First-principles data

[RPBE//rev-vdW-DF2] cyclo[CCCH₂CH₂CCCH₂CH]* → cyclo[CCCH₂CHCCCHCH₂]* + H* on Ir(211): barrier height from the adsorbed reactant to the transition state = 0.91 eV
[rev-vdW-DF2] bond scission of adsorbed N₂H₄ that gives NH₂NH* and H* on ruthenium (101̄5) (remark: this method missed its lab check): barrier height from the adsorbed reactant to the transition state = 0.68 eV, apparent activation barrier, referenced to the gas-phase reactant = -1.37 eV
[optB88-vdW//rev-vdW-DF2] the reaction ring-C6* → chain-C6* on Mo(321), chain-C6: a chain of bare carbon atoms, ring-C6: a ring of bare carbon atoms (remark: the same calculation in rev-vdW-DF2 missed its lab check): barrier height from the adsorbed reactant to the transition state = 0.42 eV
[rev-vdW-DF2] bond scission of adsorbed CCN that gives C2* and N* on rhodium (211) (remark: this method missed its lab check): barrier height from the adsorbed reactant to the transition state = 1.53 eV
[optB88-vdW//rev-vdW-DF2] reaction Sc(CH3NCH2)(N(CH3)2)2* → Sc(N(CH3)2)2* + CH3NCH2* on Al/Sc-terminated Al3Sc(111) (remark: the same calculation in rev-vdW-DF2 missed its lab check): barrier height from the adsorbed reactant to the transition state = 0.44 eV
[r²SCAN+rVV10//rev-vdW-DF2] the reaction CH2CHCH2* → CH2CCH2* + H* on Al-terminated θ-CuAl2(001) (remark: the same calculation in rev-vdW-DF2 missed its lab check): barrier height from the adsorbed reactant to the transition state = 1.36 eV
[r²SCAN+rVV10//rev-vdW-DF2] reaction Al(CH3)2(Cp)* → Al(CH3)(Cp)* + CH3* on Al/Rh-terminated RhAl(110) (remark: the same calculation in rev-vdW-DF2 missed its lab check): barrier height from the adsorbed reactant to the transition state = 0.13 eV, apparent activation barrier, referenced to the gas-phase reactant = -2.69 eV
[rev-vdW-DF2] the reaction SiBr2I2* → SiBrI2* + Br* on Si-terminated NbSi2(10-12) (remark: this method missed its lab check; further bonds break past the saddle): barrier height from the adsorbed reactant to the transition state = 0.07 eV, apparent activation barrier, referenced to the gas-phase reactant = -0.71 eV